With binary-encounter-Bethe (BEB) theory on Hartree-Fock orbitals with an ωB97M-V threshold, we obtain for gaseous IrF(NH2) (name: amidofluoroiridium) (remark: not checked against measurements; Hartree-Fock's electronic state may differ from DFT's; a ground state's spin is unsure) a σ_ion (total, electron impact, 70 eV) of 8.63 Å², a σ_ion (total, electron impact, 100 eV) of 8.71 Å², a σ_ion (total, electron impact, 200 eV) of 7.36 Å², a σ_ion (total, electron impact, 500 eV) of 4.57 Å² and a σ_ion (total, electron impact, 1000 eV) of 2.84 Å². Calculations on a Zn atom (neighbours O at 1.84, 1.88 and 1.90 Å; nearest metal Zn at 3.02 Å; 2.11 Å from the defect) at an O vacancy (charge +2; the missing O was bonded to 2 Ga and 1 Zn; nearest metals Zn at 2.1 Å, Ga at 2.7 Å, Ga at 2.9 Å, Ga at 3.3 Å and Ga at 3.3 Å) in In-Ga-Zn oxide (amorphous, 1:2:1 metal atomic ratio) with LAK on r²SCAN geometries (remark: such values missed their lab check; a learned potential made the glass; includes a lasting rearrangement of the glass) yield a ⁶⁷Zn NQCC (C_Q) of 56.9 MHz and an EFG asymmetry parameter η of 0.24. Calculations on the reaction CH2CHCHCH2O* → CH2CHCHCHO* + H* on Rh(211) with optB88-vdW//rev-vdW-DF2 (remark: the same calculation in rev-vdW-DF2 missed its lab check) yield an ETS − EIS, with the adsorbed reactant as initial state of 0.45 eV. Calculations on Si-terminated fluorite CoSi2(111) with an ordered adlayer of one H atom per primitive surface cell (cut with its top layer 0.77 Å above the next (Co) layer, primitive surface cell) with r²SCAN + Boltzmann transport (remark: this method missed its lab check on pure metals; the layer's order was imposed; the layer has no moiré or disorder to scatter from) yield a surface diffuseness 1 − p (0 = fully specular) of 0.308 and a thickness-normalized surface resistivity contribution, Δρ·t per surface, thick film of 5.82 μΩ cm nm. Calculations on Cl-atom loss on electron ionization of gaseous IrHCl (products: IrH⁺ + Cl + 2 e⁻) with B2GP-PLYP-D3(BJ)//ωB97X-D3(BJ) (remark: not checked against measurements) yield a thermochemical threshold at 0 K of 12.15 eV. Calculations on an O atom (in O3Ru; bonded to Ru, and to Ir of the surface; one of 2 alike) of reacted RuO4 (split into O3Ru (on Ir) and O (on Ir)) on clean Ir(111) surface (areal coverage of 0.98 per square nanometer) with PBEsol ΔSCF on r²SCAN+rVV10 geometries (remark: its lab check passed, but had no case like this; other products may be lower) yield an O 1s binding energy (referenced to the Fermi level, calibrated to one measured line) of 530.00 eV. Calculations on an In atom (bonded to 5 O at 2.06 to 2.40 Å) in a-InGaZnO4 at a low density of 5.53 g/cm³ (pristine, quenched model 6) with HSE06 on r²SCAN geometries (remark: such values missed their lab check, which had only other elements; a learned potential made the glass) yield a C_Q (e²qQ/h) of ¹¹⁵In of -329 MHz. With GGA-PBEsol, we obtain for a single Ru adatom on one layer of pseudomorphic Ni on Cu(111) (remark: the same calculation in r2SCAN+rVV10 missed its lab check on metal adatoms; the added element's arrangement is assumed) an Ead, free-atom reference (negative for exothermic adsorption) of -5.537 eV. Calculations on the reaction Si-CH3 + HCl → Si-Cl + CH4 of one molecule with one Si-CH3 bond in amorphous carbon-doped silicon oxide (SiCOH) with a methyl/Si molar ratio of unity (represented by Si22C22O33H66) (single site chosen for a low-energy product: bond length 1.85 Å, Si under attack with 2 O and 2 C neighbors, departing C with 3 H and 1 Si neighbors and angles to the bond of 110°, 111° and 112°) with PBE0-D3(BJ) on r²SCAN+rVV10 geometries (remark: the glass is a bond-switching model) yield a calculated gamma-point energy gap of the simulation cell before exposure to the molecule of 7.66 eV, a calculated reactant-state energy gap of the cell at the Gamma point (molecule alongside) of 7.66 eV, a calculated Eg(Γ) at the transition state of 6.40 eV and a calculated Eg(Γ) of the product cell of 7.65 eV. With ωB97M-V/SMD//B3LYP-D4, we obtain for Si–N bond cleavage in Si(NH2)2(OH)-NHSiH3 (a silicon nitride cluster model) by HF2⁻ with NH4⁺ in aqueous solution (explicit solvation by 3 extra waters, 1 molar etchant in preassociated form, associative channel) (remark: this method missed its lab check) a relative electronic energy of the pre-reactive complex (separated reactants set to zero) of -68.1 kJ mol⁻¹, a ΔE_elec of TS1 (Si-F formation) vs. separated reactants of -49.8 kJ mol⁻¹, a first-intermediate (adduct) electronic energy relative to the free reactants of -114.4 kJ mol⁻¹, an electronic energy change from the isolated reactants to transition state 2 (hydrogen transfer) of -83.4 kJ mol⁻¹, a ΔEel(separated reactants → adduct IM2) of -97.0 kJ mol⁻¹ and an electronic energy of TS3 (Si–F bond formation) relative to separated reactants of -68.8 kJ mol⁻¹. Calculations on a C atom (in CH3; bonded to 3 H, and to Si of the surface) of reacted AlMe3 (split into C2H6Al (on F and O) and CH3 (on Si)) on amorphous SiO2 bearing 4.1 fluorine atoms per square nanometer (areal coverage of 0.69 per square nanometer) with r²SCAN ΔSCF on r²SCAN+rVV10 geometries (remark: not checked against measurements; one small patch, and a learned potential made the glass; the surface is metastable, as it has a lower form; other products may be lower) yield a C 1s BE shift from the vapor-phase AlMe3 value for C with bonds to 3 H and Al of 1.02 eV, an initial-state C 1s binding-energy shift vs. C bound to 3 H and Al in gas-phase trimethylaluminum of 1.47 eV and a final-state (screening) part of the C 1s shift (relative to C bonded to 3 H and Al in gaseous AlMe3) of -0.45 eV. With ωB97M-V//PBE0-D3(BJ), we obtain for the gas-phase reaction Fe(acac)3 + H2O → Fe(OH)(acac)2 + Hacac (acac: acetylacetonato) (remark: not checked against measurements; a ground state's spin is unsure) a reaction enthalpy change, ΔH_rxn (298 K) of 60.2 kJ mol⁻¹, a ΔGr at 298 K and 1 bar of 42 kJ mol⁻¹, a ΔGr at 500 K and 1 bar of 29 kJ mol⁻¹ and a ΔGr at 700 K and 1 bar of 15 kJ mol⁻¹. With r²SCAN, we obtain for stage-1 LiC6 (remark: not checked against measurements) a combined area of the spin-up and spin-down Fermi surfaces of 24.2 Å⁻², a vF (Fermi-surface average) of 8.98 ×10⁵ m/s and a density of states at the Fermi level of 0.153 states/(eV atom). With harmonic transition-state theory on RPBE//rev-vdW-DF2, we obtain for the reaction TiBr4* + AlI2* → AlBrI2* + TiBr3* on Al-terminated γ-TiAl(110) (remark: may include the slab's own magnetism; further bonds break past the saddle) a 200 °C forward rate constant per site at unit coverages, log10(k/s⁻¹) of 8.3, a 300 °C forward rate constant per site at unit coverages, log10(k/s⁻¹) of 9.1, a 400 °C forward rate constant per site at unit coverages, log10(k/s⁻¹) of 9.6 and a log10(k_rev/s⁻¹) at 300 °C, per site at unit coverages of 9.8. With ωB97M-V//ωB97X-D3(BJ), we obtain for the gas-phase dissociative ionization e⁻ + SiCl2(OMe2) → SiCl2⁺ + Me2O + 2 e⁻ (remark: not checked against measurements) a thermochemical threshold at 0 K of 10.29 eV. Calculations on one Re atom on free-standing graphene with a six-atom hole (one ring) with RPBE on r²SCAN+rVV10 geometries (remark: the same calculation in r2SCAN+rVV10 missed its lab check; a second code binds it more weakly) yield an E_bind at the most favourable binding site, free-atom reference, positive when bound of 8.41 eV.